{"compound": "NaCl-type SnAs", "system": "at 1.5 GPa", "method": "PBEsol", "calculated band gap [eV]": 0.00}